Simulation summary

## monoclinic HfO$_{2}$ (space group #14), nearest-neighbor N$_{\mathrm{O}}$–Ta$_{\mathrm{Hf}}$ pair, charge +1, spin 1/2, on the O site with 3 Hf at a mean 2.08 Å, about C1 symmetry, nucleus: Hf with 6 O at 2.05 to 2.24 Å and 1 N at 2.16 Å, 2.16 Å from the atom with the most spin
r2SCAN on HSE06 geometries results
remark: hardly checked against measurements for such a metal; this charge is never the stable one; the isotropic part lacks core polarization
A$_{iso}$(¹⁷⁷Hf): -22.0 MHz
axial part (A∥ − A$_{iso}$)/2 of the ¹⁷⁷Hf hyperfine tensor: 1.19 MHz